{"formula": "Bi₂S₃", "sg": "Pccn, #56", "xc": "r²SCAN", "lattice parameter a [Å]": 5.620, "b-axis length [Å]": 15.75, "lattice constant c [Å]": 6.614, "ρ [g cm⁻³]": 5.832, "average nearest-neighbor distance ⟨dNN⟩ [Å]": 2.595, "minimum first-shell coordination distance d_min of Bi [Å]": 2.581, "experimental value": "Bi2S3 (Pnma): density 6.7 g/cm³"}
{"formula": "Ba₂InBi₅", "sg": "I4mm, #107", "xc": "PBEsol", "lattice parameter a [Å]": 7.080, "lattice constant c [Å]": 10.31, "ρ [g cm⁻³]": 9.219, "average nearest-neighbor distance ⟨dNN⟩ [Å]": 3.400, "minimum first-shell coordination distance d_min of Ba [Å]": 3.541, "longest Ba bond length in the first coordination shell [Å]": 3.601}
{"formula": "Co₄Ni", "sg": "Immm, #71", "case": "(100) in-plane biaxial strain of +1.6%", "xc": "r²SCAN", "lattice parameter a [Å]": 2.442, "b-axis length [Å]": 3.566, "lattice constant c [Å]": 12.58, "ρ [g cm⁻³]": 8.927, "average nearest-neighbor distance ⟨dNN⟩ [Å]": 2.442, "minimum first-shell coordination distance d_min of Co [Å]": 2.442}
{"formula": "Nb₃MoN₄", "sg": "P6̄m2, #187", "case": "(0001) in-plane biaxial strain of +1.5%", "xc": "r²SCAN", "lattice parameter a [Å]": 2.998, "lattice constant c [Å]": 11.03, "ρ [g cm⁻³]": 8.327, "average nearest-neighbor distance ⟨dNN⟩ [Å]": 2.206, "minimum first-shell coordination distance d_min of Mo [Å]": 2.188, "longest Mo bond length in the first coordination shell [Å]": 2.188}
{"formula": "Ge₄RuP₄", "sg": "P1, #1", "case": "uniaxial [100] strain of -2.25%", "xc": "HSE06", "lattice parameter a [Å]": 4.950, "b-axis length [Å]": 5.774, "lattice constant c [Å]": 6.345, "ρ [g cm⁻³]": 5.350, "average nearest-neighbor distance ⟨dNN⟩ [Å]": 2.328, "minimum first-shell coordination distance d_min of P [Å]": 2.288}
{"formula": "P", "sg": "Pm3̄m, #221", "xc": "r²SCAN+D3(BJ)", "lattice parameter a [Å]": 2.416, "ρ [g cm⁻³]": 3.645, "average nearest-neighbor distance ⟨dNN⟩ [Å]": 2.416, "minimum first-shell coordination distance d_min of P [Å]": 2.416, "longest P bond length in the first coordination shell [Å]": 2.416, "experimental value": "P (α white, I-43m): density 1.83 g/cm³ (293 K)"}
{"formula": "CsPo", "sg": "Pbam", "xc": "r²SCAN", "lattice parameter a [Å]": 6.259, "b-axis length [Å]": 11.81, "lattice constant c [Å]": 5.255, "ρ [g cm⁻³]": 5.846, "average nearest-neighbor distance ⟨dNN⟩ [Å]": 3.430, "minimum distance from Cs to any other atom [Å]": 3.850}
{"formula": "Mo₃VS₂Se₆", "sg": "Pm, #6", "case": "(001) in-plane biaxial strain of -2.4%", "xc": "r²SCAN+D3(BJ)", "lattice parameter a [Å]": 5.534, "b-axis length [Å]": 3.190, "lattice constant c [Å]": 12.83, "ρ [g cm⁻³]": 6.428, "average nearest-neighbor distance ⟨dNN⟩ [Å]": 2.445, "minimum first-shell coordination distance d_min of V [Å]": 2.443}
{"formula": "A15 V₃Ir", "xc": "r²SCAN", "lattice parameter a [Å]": 4.761, "ρ [g cm⁻³]": 10.62, "average nearest-neighbor distance ⟨dNN⟩ [Å]": 2.451, "experimental value": "a = 4.785 Å (Cr3Si type)"}
{"formula": "Ge6Se5Te", "sg": "C2/m", "case": "at 2 GPa", "xc": "r²SCAN", "lattice parameter a [Å]": 17.39, "b-axis length [Å]": 3.951, "lattice constant c [Å]": 8.100, "ρ [g cm⁻³]": 5.865, "average nearest-neighbor distance ⟨dNN⟩ [Å]": 2.684, "minimum first-shell coordination distance d_min of Te [Å]": 2.896}
{"formula": "In₂Ga₂STe₅", "sg": "Cm, #8", "case": "(100) in-plane biaxial strain of +4.5%", "xc": "HSE06", "lattice parameter a [Å]": 14.05, "b-axis length [Å]": 4.390, "lattice constant c [Å]": 12.81, "ρ [g cm⁻³]": 4.834, "average nearest-neighbor distance ⟨dNN⟩ [Å]": 2.614, "minimum first-shell coordination distance d_min of S [Å]": 2.523}
{"formula": "InAs", "sg": "Cmcm, #63", "xc": "r²SCAN", "lattice parameter a [Å]": 5.745, "b-axis length [Å]": 5.764, "lattice constant c [Å]": 17.21, "ρ [g cm⁻³]": 6.636, "average nearest-neighbor distance ⟨dNN⟩ [Å]": 2.696, "experimental value": "InAs (sphalerite, F-43m): density 5.66 g/cm³"}